rhombohedral Bi7Sb (space group R3m) by AM05 -> volume 34.4 Å^3/atom
ZrO2 (space group P42/nmc) by r²SCAN -> mass density 6.035 g cm⁻³, mean nearest-neighbour distance 2.074 Å, lattice parameter a 3.601 Å, unit-cell edge length c 5.228 Å, minimum distance from Zr to any other atom 2.074 Å [experimental value: density = 6.1 g/cm³ (tetragonal, high-temperature form), a = 5.11 Å (tetragonal, face-centred fluorite-type cell)]
Al2PAs (space group P3m1) by r²SCAN -> hole eff. mass (directional harmonic avg.) 0.384 mₑ
orthorhombic BaCaHf2O6 (space group Pmm2), under 6 GPa by GGA-PBE -> volume 13.9 Å^3/atom